At the r2SCAN meta-GGA level, a Zn atom (bonded to 4 O; 2.38 Å from the defect) at interstitial H (charge -1; as a hydroxyl; nearest metals Zn at 2.4 Å, Zn at 2.4 Å, Zn at 2.4 Å, Ga at 2.6 Å and In at 2.7 Å) in amorphous InGaZnO_x (In/Ga/Zn molar ratio 1/3/2) (remark: such values missed their lab check; a learned potential made the glass; metals trap two of the electrons, and in HSE06 such forms are almost never as stable as charge +1; includes a lasting rearrangement of the glass) shows a ⁶⁷Zn quadrupole coupling C_Q (eQV_zz/h) of -25.1 MHz and an electric field gradient asymmetry parameter of 0.43.
At the r2SCAN meta-GGA level, a Zn atom (bonded to 4 O; 3.38 Å from the defect) at an O vacancy holding one H (charge +1; as H on metal; the missing O was bonded to 4 Zn; nearest metals Zn at 1.8 Å, Zn at 1.8 Å, Zn at 2.0 Å, Zn at 2.4 Å and Zn at 3.1 Å) in amorphous In-Zn oxide (In:Zn = 1:2) (remark: such values missed their lab check; a learned potential made the glass) shows a ⁶⁷Zn quadrupole coupling C_Q (eQV_zz/h) of -5.9 MHz and an electric field gradient asymmetry parameter of 0.23.
At the LAK on r2SCAN geometries level, a Zn atom (bonded to 4 O at 1.95 to 2.07 Å) in amorphous InGaZnO_x (In/Ga/Zn molar ratio 2/1/2) (sample 6, generated by quenching, no defect introduced) (remark: such values missed their lab check; a learned potential made the glass) shows a ⁶⁷Zn quadrupole coupling C_Q (eQV_zz/h) of 13.8 MHz.
According to HSE06 on r2SCAN geometries, a Zn atom (bonded to 4 O; 3.46 Å from the defect) at an O vacancy (charge +2; the missing O was bonded to 2 In, 1 Ga and 1 Zn; nearest metals Zn at 2.2 Å, Ga at 2.3 Å, In at 2.5 Å, In at 2.5 Å and Ga at 3.2 Å) in amorphous In-Ga-Zn oxide (In:Ga:Zn = 4:1:1) (remark: such values missed their lab check; a learned potential made the glass; includes a lasting rearrangement of the glass) has a ⁶⁷Zn quadrupole coupling C_Q (eQV_zz/h) of -13.6 MHz.
At the r2SCAN meta-GGA level, a Zn atom (bonded to 4 O; 3.10 Å from the defect) at interstitial H (charge -1; as a hydroxyl; nearest metals Zn at 2.5 Å, Zn at 2.6 Å, In at 2.8 Å, Ga at 2.9 Å and Zn at 3.1 Å) in amorphous InGaZnO4 of low density (5.24 g/cm³) (remark: such values missed their lab check; a learned potential made the glass; the structure isn't a minimum in HSE06; metals trap two of the electrons, and in HSE06 such forms are almost never as stable as charge +1) shows a ⁶⁷Zn quadrupole coupling C_Q (eQV_zz/h) of 12.3 MHz and an electric field gradient asymmetry parameter of 0.56.
At the HSE06 on r2SCAN geometries level, a Zn atom (bonded to 4 O; 3.78 Å from the defect) at an O vacancy holding one H (charge +1; as H on metal; the missing O was bonded to 2 Ga and 1 Zn; nearest metals Ga at 1.8 Å, Zn at 2.0 Å, Ga at 2.8 Å, Ga at 3.5 Å and Ga at 3.6 Å) in a-GaZnO (Ga:Zn = 1:1) (remark: such values missed their lab check; a learned potential made the glass) shows a ⁶⁷Zn quadrupole coupling C_Q (eQV_zz/h) of 36.5 MHz.
According to HSE06 on r2SCAN geometries, a Zn atom (bonded to 4 O; to 5 O without the defect; 3.49 Å from the defect) at an O vacancy (charge 0; the missing O was bonded to 1 In, 1 Ga and 1 Zn; nearest metals In at 1.3 Å, Ga at 1.7 Å, Zn at 3.2 Å, In at 3.4 Å and Zn at 3.5 Å) in amorphous InGaZnO_x (In/Ga/Zn molar ratio 1/2/1) (remark: such values missed their lab check; a learned potential made the glass; includes a lasting rearrangement of the glass) has a ⁶⁷Zn quadrupole coupling C_Q (eQV_zz/h) of 13.5 MHz.
According to LAK on r2SCAN geometries, a Zn atom (bonded to 4 O at 1.93 to 2.19 Å) in amorphous InGaZnO_x (In/Ga/Zn molar ratio 1/3/6) (sample 5, generated by quenching, no defect introduced) (remark: such values missed their lab check; a learned potential made the glass) has a ⁶⁷Zn quadrupole coupling C_Q (eQV_zz/h) of 25.3 MHz.
At the r2SCAN meta-GGA level, a Zn atom (bonded to 4 O; 3.98 Å from the defect) at an O vacancy (charge +2; the missing O was bonded to 1 Ga and 2 Zn; nearest metals Zn at 2.2 Å, Zn at 2.3 Å, Ga at 2.7 Å, Ga at 3.1 Å and Zn at 3.3 Å) in a-GaZnO (Ga:Zn = 1:5) (remark: such values missed their lab check; a learned potential made the glass; includes a lasting rearrangement of the glass) shows a ⁶⁷Zn quadrupole coupling C_Q (eQV_zz/h) of 26.7 MHz and an electric field gradient asymmetry parameter of 0.74.
According to r2SCAN with semicore states, a Zn atom (bonded to 4 O at 1.92 to 1.96 Å) in a-GaZnO (Ga:Zn = 2:1) (sample 5, generated by quenching, no defect introduced) (remark: such values missed their lab check; a learned potential made the glass) has a ⁶⁷Zn quadrupole coupling C_Q (eQV_zz/h) of -6.4 MHz.
At the HSE06 on r2SCAN geometries level, a Zn atom (bonded to 5 O; to 4 O without the defect; 3.97 Å from the defect) at an O vacancy (charge 0; the missing O was bonded to 1 In and 3 Zn; nearest metals In at 1.7 Å, Zn at 1.8 Å, Zn at 2.1 Å, Zn at 2.5 Å and In at 3.3 Å) in a-InZnO (In:Zn = 1:3) (remark: such values missed their lab check; a learned potential made the glass; it may ionize in a larger cell; the sign means little, as η is near 1) shows a ⁶⁷Zn quadrupole coupling C_Q (eQV_zz/h) of -19.1 MHz.
At the LAK on r2SCAN geometries level, a Zn atom (bonded to 4 O at 1.98 to 2.04 Å) in a-InZnO (In:Zn = 1:5) (sample 3, generated by quenching, no defect introduced) (remark: such values missed their lab check; a learned potential made the glass) shows a ⁶⁷Zn quadrupole coupling C_Q (eQV_zz/h) of 22.3 MHz.
At the LAK on r2SCAN geometries level, a Zn atom (bonded to 5 O; 3.92 Å from the defect) at an O vacancy holding one H (charge -1; as H on metal; the missing O was bonded to 3 Ga; nearest metals Ga at 1.6 Å, Ga at 1.7 Å, Ga at 2.1 Å, Ga at 3.4 Å and Ga at 3.5 Å) in amorphous InGaZnO_x (In/Ga/Zn molar ratio 1/4/1) (remark: such values missed their lab check; a learned potential made the glass; metals trap two of the electrons, and in HSE06 such forms are almost never as stable as charge +1) shows a ⁶⁷Zn quadrupole coupling C_Q (eQV_zz/h) of 14.8 MHz.
According to r2SCAN meta-GGA, a Zn atom (bonded to 3 O; to 4 O without the defect; 3.73 Å from the defect) at interstitial H (charge -1; as a hydroxyl; nearest metals In at 2.4 Å, In at 2.7 Å, In at 2.7 Å, In at 2.8 Å and Zn at 2.8 Å) in amorphous In-Zn oxide (In:Zn = 2:1) (remark: such values missed their lab check; a learned potential made the glass; the structure isn't a minimum in HSE06; it may ionize in a larger cell; metals trap two of the electrons, and in HSE06 such forms are almost never as stable as charge +1) has a ⁶⁷Zn quadrupole coupling C_Q (eQV_zz/h) of 13.1 MHz and an electric field gradient asymmetry parameter of 0.86.
According to r2SCAN with semicore states, a Zn atom (bonded to 4 O at 1.92 to 1.96 Å) in a-GaZnO (Ga:Zn = 1:2) (sample 3, generated by quenching, no defect introduced) (remark: such values missed their lab check; a learned potential made the glass) has a ⁶⁷Zn quadrupole coupling C_Q (eQV_zz/h) of 20.5 MHz.
According to LAK on r2SCAN geometries, a Zn atom (bonded to 5 O; 2.74 Å from the defect) at an O vacancy (charge +2; the missing O was bonded to 1 In, 1 Ga and 1 Zn; nearest metals In at 2.2 Å, Ga at 2.5 Å, Zn at 2.7 Å, Zn at 2.7 Å and In at 3.5 Å) in amorphous InGaZnO_x (In/Ga/Zn molar ratio 3/2/1) (remark: such values missed their lab check; a learned potential made the glass) has a ⁶⁷Zn quadrupole coupling C_Q (eQV_zz/h) of 26.2 MHz.